DFT results

| Crystal | Space group | System | Method | Remark | Result |
|---|---|---|---|---|---|
| diamond cubic Si | Fd3̄m | substitutional Zn impurity complexed with a substitutional In impurity (Zn_Si–In_Si), charge 0, spin 1/2, about Cs symmetry, nucleus: Si with 1 Zn at 2.32 Å and 3 Si at 2.33 to 2.36 Å, 4.07 Å from the atom with the most spin | r2SCAN on HSE06 geometries | the cell is far too small for this state | atomic spin population (Voronoi partitioning) 0.002 electrons |
| tetragonal perovskite BaTiO₃ | - | Mg interstitial defect (Mgᵢ) | DD-RSH-CAM | the perfect host is probably unstable at 0 K; a lower state may be missing; this method missed its lab check | double donor level (2+/1+) above Ev 3.84 eV; double donor level (2+/1+) below Ec 0.50 eV |